## ordered AlSe0.75S0.25 (space group #156)
PET-OMAD-S+D3(BJ) (machine-learned potential) results
shear modulus (VRH average): 22.91 GPa
Young's modulus E in the Hill approximation: 57.36 GPa
single-crystal elastic constant C11: 96.99 GPa
single-crystal elastic constant C12: 30.73 GPa
single-crystal elastic constant C13: 15.08 GPa
single-crystal elastic constant C33: 52.21 GPa

## La2ZnSiO6 (space group #123)
DFT-PBEsol results
lowest zone-center optical phonon frequency (negative if imaginary): -121.7 cm-1